First-principles data

Formula	Symmetry	Case	Functional	Result
intermetallic ScPtAl(001) surface	Pnma	3.8 Å thick layer	PBEsol	WF 3.22 eV
intermetallic Ti3Pt2Ga	P4/mmm	Hg replacing Ga (Hg_{Ga}), site fraction 1/4	LDA	density of states N(E) averaged over approximately EF ± 0.4 eV 0.998 states/eV per atom
YAgSSe	Cmm2	-	r2SCAN	theoretical max. energy gap near EF 1.322 eV; theoretical HOMO-LUMO gap 1.322 eV
CeO (cerium oxide)	Fm-3m	-	WC	density of states N(E) averaged over approximately EF ± 0.2 eV 1.549 states/eV per atom; Fermi-surface average of vF 1.603 10⁵ m/s